Simulation summary

Q: What does MACE-MPA-0 (machine-learned potential) give for Pt4PdNi5 (#123)?
A: The formation energy is -0.07 eV/atom.

Q: What does DFT-HSE06 give for Sb5Se8 (#216) (remark: doubtful: it includes the strain energy of another functional's geometry)?
A: The formation energy is -0.17 eV/atom.

Task: estimate the WC result for the (11-20) surface plane of SrYZn2Ga2 (#164) (d_slab = 8.9 Å).
Answer: electronic density of states near the Fermi level (within about 0.2 eV) 0.696 states/eV per atom

Q: What does r2SCAN+D3(BJ) give for HfTiNbTe6 (#8)?
A: The volume is 28.9 Å3/atom.

Task: estimate the optB88-vdW result for MoPt3Cu2 (#123) (remark: doubtful: it includes the strain energy of another functional's geometry).
Answer: formation energy -0.22 eV/atom

Q: What does optB86b-vdW give for the (110) surface plane of ScZrNi2 (#225) (d_slab = 4.5 Å)?
A: The electron work function is 3.55 eV.

Q: What does DFT-HSE06 give for the (010) surface plane of ScWO4 (#65) (d_slab = 6.9 Å)?
A: The electronic density of states near the Fermi level (within about 0.2 eV) is 0.308 states/eV per atom.

Q: What does r2SCAN+SOC give for CaHfIrGa (#216) (remark: doubtful)?
A: The electron band mass is 0.64 m_0.

Task: estimate the DFT-r2SCAN result for the (11-20) surface plane of YSc2Pd4Zn (#166) (d_slab = 6.8 Å).
Answer: electronic density of states near the Fermi level (within about 0.2 eV) 0.604 states/eV per atom

Q: What does PBEsol+D3 give for the (010) surface plane of ordered HgSe0.2Te0.8 (#8) (d_slab = 9.1 Å) (remark: doubtful: it includes the strain energy of another functional's geometry)?
A: The E_surf is 0.36 J/m^2.

Q: What does DFT-HSE06 give for the (010) surface plane of MnZnF4 (#14) (d_slab = 9.6 Å) (remark: not the ground state)?
A: The calculated E_gap is 4.01 eV.

Q: What does PBEsol+D3 give for a neutral fluorine interstitial in K4H2ClBr (#10) (32-site supercell)?
A: The total magnetic moment per cell is 1 μ_B and the highest spin magnetic moment among all atomic sites is 0.025 μ_B.

Task: estimate the DFT (LDA) result for Ti6CN3 (#11) (remark: doubtful: it includes the strain energy of another functional's geometry).
Answer: formation energy -1.59 eV/atom

Q: What does DFT (LDA) give for Ti6Ge2Pt (#189) (remark: doubtful: it includes the strain energy of another functional's geometry)?
A: The formation energy is -0.65 eV/atom.

Q: What does DFT-r2SCAN give for the (10-11) surface plane of Ti6Ni7 (#166) (d_slab = 8.1 Å)?
A: The calculated E_gap is 0.00 eV.

Task: estimate the DFT-HSE06 result for LaPdBi2 (#12).
Answer: electronic density of states near the Fermi level (within about 0.4 eV) 0.442 states/eV per atom

Task: estimate the rVV10 result for ordered ZnTe0.375Se0.625 (#8).
Answer: formation energy -0.45 eV/atom

Q: What does DFT-HSE06 give for Se substituting for P (next to 3 Ca and 4 Zn) in Ca2Zn2P3 (P-1) (1 in 12)?
A: The calculated widest gap in the density of states around E_F is 0.908 eV and the calculated energy gap between occupied and unoccupied states is 0.000 eV.

Task: estimate the DFT-HSE06 result for the (100) surface plane of BaAg2Zn2 (#139) (d_slab = 9.4 Å) (remark: doubtful: it includes the strain energy of another functional's geometry).
Answer: E_surf 0.62 J/m^2

Task: estimate the vdW-DF-C09 result for Pd substituting for Nb in fergusonite YNbO4 (C2/c) (1 in 8).
Answer: total magnetic moment per cell 1 μ_B and highest spin magnetic moment among all atomic sites 0.301 μ_B

Task: estimate the r2SCAN+rVV10 result for a neutral molybdenum vacancy (site 2 of 2) in Mo2VSe6 (#8) (relative to the pure elements, supercell of 27 atoms).
Answer: E_f 4.86 eV

Task: estimate the DFT-PBEsol result for oxygen replacing nitrogen in W3Ni2N (#213) (1-in-4 replacement).
Answer: energy of substitution -0.18 eV

Task: estimate the DFT-r2SCAN result for the (11-20) surface plane of B2NP (#160) (d_slab = 5.8 Å).
Answer: electron affinity χ 4.21 eV

Q: What does HSE12 give for a sheet of Si2Te2I (#2) (1-layer-thick film)?
A: The calculated E_gap is 2.41 eV.